{"formula": "CsCl-type AlRh", "case": "10 GPa", "xc": "DFT (PBE)", "average DOS within approximately ±0.2 eV of the Fermi level [states/eV per atom]": 0.242, "mean magnitude of the group velocity on the Fermi surface [10⁵ m/s]": 6.087}
{"formula": "TaNb2N3", "sg": "P-6m2", "case": "+0.75% biaxial strain in the (0001) plane", "xc": "DFT (PBE)", "average DOS within approximately ±0.2 eV of the Fermi level [states/eV per atom]": 0.093}
{"formula": "hexagonal Pt2Si", "sg": "P63/mmc", "xc": "r2SCAN meta-GGA", "average DOS within approximately ±0.2 eV of the Fermi level [states/eV per atom]": 0.386}
{"formula": "tetragonal Se5V2", "sg": "I4/mmm", "xc": "DFT (PBEsol)", "average DOS within approximately ±0.2 eV of the Fermi level [states/eV per atom]": 0.761}
{"formula": "trigonal HfTe2", "sg": "P-3m1", "xc": "DFT-LDA", "average DOS within approximately ±0.2 eV of the Fermi level [states/eV per atom]": 0.310, "mean magnitude of the group velocity on the Fermi surface [10⁵ m/s]": 5.627}
{"formula": "AuGaTe2", "sg": "P3m1", "case": "-2% biaxial strain in the (0001) plane", "xc": "DFT-LDA", "average DOS within approximately ±0.2 eV of the Fermi level [states/eV per atom]": 0.385, "total energy per atom referenced to zero strain [meV per atom]": 6.407, "direction-averaged in-plane stress σ_ip (positive for tension) [GPa]": -1.646}
{"formula": "CsCl-type CoFe", "xc": "WC", "average DOS within approximately ±0.2 eV of the Fermi level [states/eV per atom]": 0.723, "spin polarisation of the electronic states near the Fermi level [%]": -59.68, "maximum spin magnetic moment on a single atom [Bohr magnetons]": 2.797, "lab value": "ordered moment = 2.9 μB (for Fe, ordered alloy, neutron diffraction and magnetometer)"}
{"formula": "PbGe2SnTe5", "sg": "P3m1", "case": "at 0.5 GPa", "xc": "rev-vdW-DF2", "remark": "doubtful", "average DOS within approximately ±0.2 eV of the Fermi level [states/eV per atom]": 0.497}
{"formula": "tetragonal MoN2Ta", "sg": "P4/mmm", "xc": "WC", "remark": "doubtful", "average DOS within approximately ±0.2 eV of the Fermi level [states/eV per atom]": 0.541, "mean magnitude of the group velocity on the Fermi surface [10⁵ m/s]": 6.202}
{"formula": "rhombohedral CrNb", "sg": "R-3m", "xc": "DFT (PBE)", "average DOS within approximately ±0.2 eV of the Fermi level [states/eV per atom]": 1.135, "mean magnitude of the group velocity on the Fermi surface [10⁵ m/s]": 4.314}
{"formula": "BaCuZrO4", "sg": "I4mm", "case": "at 2 GPa", "xc": "DFT (PBEsol)", "remark": "doubtful", "average DOS within approximately ±0.2 eV of the Fermi level [states/eV per atom]": 0.101}
{"formula": "tetragonal FeNiSe2", "sg": "P-4m2", "xc": "rev-vdW-DF2", "remark": "not the ground state", "average DOS within approximately ±0.2 eV of the Fermi level [states/eV per atom]": 0.877, "mean magnitude of the group velocity on the Fermi surface [10⁵ m/s]": 2.437, "spin polarisation of the electronic states near the Fermi level [%]": 49.18, "maximum spin magnetic moment on a single atom [Bohr magnetons]": 1.343}